Pd_Mo defect in a free-standing 2H-MoTe2 monolayer | rev-vdW-DF2 (remark: its spin or shape changed in this method; not checked against measurements) | neutral formation energy relative to fcc Pd and bcc Mo 2.14 eV
one N atom replacing one O atom in amorphous In-Ga-Zn oxide (In:Ga:Zn atomic ratio 2:1:2), oxygen position formerly bound to one zinc (2.01 Å) and three indium atoms (2.08, 2.19, 2.24 Å) | HSE06 (relaxed in HSE06) (remark: a learned potential made the glass; not checked against measurements, and a related check on crystals missed; one site in one model) | charge-state transition level (+/0) under the CBM 0.28 eV | charge-state transition level (0/-) under the CBM 1.10 eV | charge-state transition level (+/-) referenced to the VBM 1.76 eV | charge-state transition level (+/0) referenced to the VBM 2.17 eV | charge-state transition level (0/-) referenced to the VBM 1.35 eV
HfZrO4 in No. 7, defect pair of hafnium-site aluminum and oxygen-site fluorine (AlHf–FO), chemically ordered alloy, most stable configuration at every charge state | r²SCAN (remark: not checked against measurements) | relaxation volume at charge -2, Fermi level at the top of the valence band 3.7 Å3 | relaxation volume for q = -2, EF at the CBM -0.5 Å3 | linear strain dependence of the formation energy under in-plane biaxial tension on (001), defect charge -2, Fermi level pinned at the valence band edge 1 meV/% | slope of defect formation energy vs. tensile strain, uniaxial stress along [100], charge -2, Fermi level at the valence band edge 24 meV/%
gaseous ZrMe(OMe), name: methoxo(methyl)zirconium | ωB97M-V without VV10//ωB97X-D3(BJ) (remark: not checked against measurements; a ground state's spin is unsure) | orientationally averaged static electronic polarizability 17.6 Å3